Simulation summary

At the HSE06 + SOC level, electrons in AuAlSe2 (P42/m) shows a Seebeck coefficient α for a doping density of 1e+18/cm³ at 900 K of -716 uV/K, a Seebeck coefficient α for a doping density of 1e+19/cm³ at 900 K of -517 uV/K, a Seebeck coefficient α for a doping density of 1e+20/cm³ at 900 K of -322 uV/K and a Seebeck coefficient α for a doping density of 1e+21/cm³ at 900 K of -144 uV/K.
According to r²SCAN0, A15 Ti3Ir has a formation energy of -0.7 eV per atom.
At the r²SCAN+rVV10 shifted to the HSE06 gap level, Rb2TiSe3 (Cmcm) shows an absorption coefficient at 589 nm from direct transitions of 5.0 per μm.
According to r2SCAN, PdAuO2 (P63/mmc) has a principal EFG component Vzz at the Au site of -27.0 ×10²¹ V/m², a (Vxx − Vyy)/Vzz at the Au site of 0.00, an Au quadrupolar coupling constant CQ (absolute value) of 358 MHz and a position of the highest-frequency peak in the gold NQR spectrum of 179 MHz.
At the r²SCAN+U level, Mn3CrP6Te2O24 (P1) shows an abs(m_spin) on Cr (SOC) of 2.38 μB.
According to r²SCAN + SOC, Ni14ZnAl (Amm2) has a MAE density of 0.18 MJ/m³, an anisotropy energy E_ani of 0.017 meV per magnetic atom, a μ₀H_K of 0.82 T and a magnetic hardness parameter κ of 0.85.
According to r²SCAN+rVV10, InAl4Sb5 (Imm2) has a root-mean-square displacement of antimony atoms along a at 298 K of 0.104 Å, a u_rms(Sb) along b at 298 K of 0.100 Å and an rms displacement of Sb along c at 298 K of 0.104 Å.
According to r²SCAN+rVV10, monolayer ZrS3 on IrTe2 has a vacuum-level shift ΔE_vac upon sheet adsorption of 0.061 eV.
At the r2SCAN level, Zr4AuN2 (Cmcm) shows a principal EFG component Vzz at the Au site of 29.1 ×10²¹ V/m², a (Vxx − Vyy)/Vzz at the Au site of 0.38, an Au quadrupolar coupling constant CQ (absolute value) of 384 MHz and a position of the highest-frequency peak in the gold NQR spectrum of 197 MHz.
At the r2SCAN level, Co70Al19Hf6B5 metallic glass (remark: a learned potential made the glass; the density missed its lab check) shows a mean coordination by solid-angle shells of 12.420 and a mean bond length by solid-angle shells of 2.553 Å.
According to r2SCAN, CaF2-type iron disilicide has a paramagnetic Curie temperature θp of -25 K.
At the r²SCAN + SOC level, MnAl2 (C2/c) shows a MAE density of 0.023 MJ/m³ and an anisotropy energy E_ani of 0.0060 meV per magnetic atom.